Computed values

Y₂AuGa₈ in P4/mmm
functional: DFT (r2SCAN)
ρ × λ (worst axis): 24.0 ×10⁻¹⁶ Ω m²

Y3IrSe2 in Fddd
functional: DFT (r2SCAN)
plasma energy: 1.94 eV
r.m.s. Fermi speed: 2.27 ×10⁵ m/s
interconnect figure of merit ρλ: 33.4 ×10⁻¹⁶ Ω m²
minimum unscreened plasma frequency: 1.30 eV
largest intraband plasma frequency: 2.54 eV
resistivity–mean free path product along the best axis: 20.8 ×10⁻¹⁶ Ω m²

ZrIr5P in P4/mmm
functional: DFT (r2SCAN)
Re ε_r at 633 nm wavelength: 3.9
ε_2 at 633 nm: 18

Sr₂Pt₃ZnSn₄ in P4̄m2
functional: DFT (r2SCAN)
ρ × λ (worst axis): 25.3 ×10⁻¹⁶ Ω m²

Pd₃Ag₂Ga₈ in P2/m
functional: DFT (r2SCAN)
minimum palladium–gallium bond distance d_min: 2.53 angstrom
minimum silver–gallium bond distance d_min: 2.57 angstrom
shortest Ga–Ga distance: 2.58 angstrom

CsLiIrF₆ in P312
functional: DFT (r2SCAN)
hull distance: 38 meV atom⁻¹
E_coh: 4.01 eV per atom
density: 4.61 g cm⁻³
spin-orbit-corrected formation energy per atom: -2.411 eV per atom

Ca3Y3MgTe8 in R-3m
functional: r²SCAN+rVV10
abs. cross section per particle volume (small sphere in water, 400–700 nm): 2.2 μm²/μm³
abs. cross section per particle volume (small sphere in water, 700–1350 nm): 1.8 μm²/μm³

Sc₂Mg₂Au₃ in R3̄m
functional: DFT (r2SCAN)
total DOS at the Fermi energy calculated with SOC: 0.58 per eV per atom

Li₂HoBiS₄ in P2/m
functional: hybrid DFT (HSE06)
remark: 4f levels left out
calculated direct band gap: 3.01 eV

Y₇Hf in Fm3̄m
functional: DFT (r2SCAN)
Y 4d contribution to N(E_F) in states per eV per Y atom: 1.00
Hf 5d contribution to N(E_F) in states per eV per Hf atom: 1.44

NaOsCl₅ in C2/c
functional: r²SCAN+rVV10
formation enthalpy: -1.0 eV per atom

Hf₂RhGe in P2₁/m
functional: DFT (r2SCAN)
ρ × λ (worst axis): 17.5 ×10⁻¹⁶ Ω m²